First-principles data

- a-HfO2 with a surface OH coverage of 6.7 per nm², reaction O-H* + ZrCp(NMe2)3 → O-Zr(C5H5)(NMe2)2* + HNMe2 (ZrCp(NMe2)3 = (cyclopentadienyl)tris(dimethylamido)zirconium) at a full inhibitor layer of aniline (bound by aniline + OH* → C6H6N* + H2O; 4.2 per nm²), lateral cell area 1.19 nm², under 10 Pa of gas: transition-state theory on HSE06-D3(BJ)//r²SCAN+rVV10 (remark: not checked against measurements; a surface atom is drawn up, over an unknown barrier; from a constrained structure, not a true saddle; one patch of a glass that a learned potential made; with estimated vibrations) log10 of the net turnover frequency in s⁻¹ at 150 °C, neglecting competing reactions -24.7, log10 of the net turnover frequency in s⁻¹ at 250 °C, neglecting competing reactions -21.0, log10 of the net turnover frequency in s⁻¹ at 350 °C, neglecting competing reactions -18.5
- bare Ru(0001), reaction [C9H21NO3Si]H* + Ru(EtCp)2 → [C9H21NO3Si]Ru(EtCp)* + EtCpH (Ru(EtCp)2 = bis(ethylcyclopentadienyl)ruthenium) at a full inhibitor layer of (3-aminopropyl)triethoxysilane (bound by APTES → SiC9H22NO3* + ½ H2; 1.3 per nm²), 1.57 nm² cell, gas at 10 Pa: transition-state theory on rev-vdW-DF2//r²SCAN+rVV10 (remark: not checked against measurements; from a constrained structure, not a true saddle; the final products' energy is unknown; with estimated vibrations) log10 of the net turnover frequency in s⁻¹ at 150 °C, neglecting competing reactions -21.5, log10 of the net turnover frequency in s⁻¹ at 250 °C, neglecting competing reactions -17.7, log10 of the net turnover frequency in s⁻¹ at 350 °C, neglecting competing reactions -15.1